First-principles data

In₂GaP₃ (#36) by DFT-LDA => Vickers hardness H_V from an empirical formula 5.961 GPa, polycrystalline longitudinal sound velocity 5.233 km s⁻¹, v_t (polycrystal) 2.893 km s⁻¹, Debye temperature from elastic constants 337.4 K
ordered InSb₀.₂₅P₀.₇₅ (#215) by MACE-MPA-0 (machine-learned potential) => Vickers hardness H_V from an empirical formula 3.508 GPa, polycrystalline longitudinal sound velocity 4.300 km s⁻¹, v_t (polycrystal) 2.189 km s⁻¹, Debye temperature from elastic constants 238.1 K